DFT results

SiHI2 + F channel of gas-phase SiHFI2 dissociation by r2SCAN-D4//ωB97X-D3(BJ) (remark: not checked against measurements) → BDE at 0 K 6.14 eV
the Pt vacancy on Pt-terminated I4/mmm Pt2Si(101), ideal cut, lowest-energy termination by r²SCAN (remark: not checked against measurements; this ideal face wouldn't be stable in equilibrium) → Vineyard prefactor for hopping across [010] 82 THz, size of the imaginary frequency along the reaction coordinate at the transition state, jump across [010] 1.1 THz
wurtzite AlN with Mg on 4.17% of the cation sites and O on 4.17% of the anion sites, stress-free, one quasi-random Al46Mg2N46O2 cell by LDA (remark: the same calculation in r2SCAN+rVV10 missed its lab check) → ε∞,⊥ 4.40, high-frequency dielectric constant parallel to the c axis 4.61
cubic diamond (C), silicon at an interstitial site (Si_i), neutral, 2 unpaired electrons by HSE06 (remark: from a small supercell, whose images affect the defect strongly) → separation between silicon and its 5th closest neighboring carbon atom 1.87 Å, spring constant along the line from silicon to the 5th closest carbon atom 8.3 eV/Å²